{"compound": "MgPd3S6", "space_group": "C2/m", "method": "HSE06", "theoretical band gap [eV]": 0.9}
{"compound": "thorium oxysulfide", "space_group": "P4/nmm", "experiment": "bulk modulus = 201 GPa", "method": "r²SCAN", "bulk modulus [GPa]": 143}
{"compound": "CsRbO", "space_group": "F-43m", "system": "compare: mixture", "method": "LDA", "volume in LDA [Å³ per atom]": 25.39, "formation energy in LDA [eV per atom]": -1.194}
{"compound": "thallium difluorophosphate", "space_group": "P-1", "method": "rev-vdW-DF2", "theoretical band gap of a free layer [eV]": 4.49}
{"compound": "K2NaCoCl6", "space_group": "C2/m", "method": "HSE06", "theoretical band gap [eV]": 3.4}
{"compound": "Tl2PtI5", "space_group": "P2/m", "method": "HSE06", "theoretical band gap [eV]": 1.3}
{"compound": "GdRhAl", "space_group": "Pnma", "method": "r²SCAN", "remark": "the magnetic order is undecided", "largest atomic moment [μB]": 7.08, "magnetisation [T]": 0.00, "size of the spin polarisation at Fermi level [%]": 0.0, "lead of parallel spins over the best other order [meV per magnetic atom]": -3}
{"compound": "alpha-quartz BeF2", "space_group": "P3121", "experiment": "BeF2 (amorphous): bulk modulus = 19 GPa (adiabatic)", "method": "PBE", "bulk modulus [GPa]": 17}
{"compound": "BaFeSi4O10", "space_group": "P4/ncc", "method": "r2SCAN+U", "remark": "the magnetic order is undecided", "net moment [μB per atom]": 0.2}
{"compound": "Fe3F10", "space_group": "P-1", "method": "PBE", "largest atomic moment [μB]": 3.81, "magnetisation [T]": 0.25, "lead of parallel spins over the best other order [meV per magnetic atom]": -179}
{"compound": "Mn2PtTiO6", "space_group": "R3", "method": "r2SCAN+U", "theoretical least direct gap [eV]": 1.33}
{"compound": "Cs2Os2Mo6O27", "space_group": "P-3", "method": "r2SCAN+U", "net moment [μB per atom]": 0.0}
{"compound": "PaPtGe", "space_group": "P3m1", "method": "r²SCAN", "density [g/cm³]": 13.70, "cohesive energy [eV/atom]": 6.27, "states at Fermi level [per eV per atom]": 0.713}
{"compound": "LaYAl2O6", "space_group": "R32", "method": "r²SCAN", "density [g/cm³]": 5.95, "energy above competing phases [meV/atom]": 32, "cohesive energy [eV/atom]": 6.82}
{"compound": "Lu6Ni2Pd", "space_group": "Immm", "method": "r²SCAN", "energy of formation [eV per atom]": -0.4}
{"compound": "NaBa4Bi3O11", "space_group": "I4mm", "method": "r²SCAN", "net moment [μB per atom]": 0.0}
{"compound": "SmZrSb", "space_group": "I4/mmm", "method": "r²SCAN", "remark": "4f moments left out; the magnetic order is undecided", "net moment [μB per atom]": 0.2}
{"compound": "LiLu2CuTe4", "space_group": "P3m1", "method": "r2SCAN+rVV10", "energy of formation [eV per atom]": -1.2}
{"compound": "SrMg2Si2", "space_group": "I4/mmm", "method": "r²SCAN", "density [g/cm³]": 2.83, "energy above competing phases [meV/atom]": -5, "cohesive energy [eV/atom]": 3.29, "states at Fermi level [per eV per atom]": 0.22}
{"compound": "La2CuScO6", "space_group": "P21/c", "method": "r²SCAN", "largest atomic moment [μB]": 1.03, "magnetisation [T]": 0.00, "lead of parallel spins over the best other order [meV per magnetic atom]": -18}
{"compound": "LiMnP", "space_group": "P4_222", "method": "r²SCAN", "largest atomic moment [μB]": 3.97, "magnetisation [T]": 0.00, "lead of parallel spins over the best other order [meV per magnetic atom]": -460}
{"compound": "BaZn2N2", "space_group": "I4/mmm", "method": "r2SCAN+rVV10", "volume [Å³ per atom]": 14}
{"compound": "SbAsP2Se6", "space_group": "P1", "method": "vdW-DF-cx", "density [g/cm³]": 4.94, "energy above competing phases [meV/atom]": 31}
{"compound": "LiAu3S2", "space_group": "R-3m", "method": "r2SCAN+rVV10", "net moment [μB per atom]": 0.0}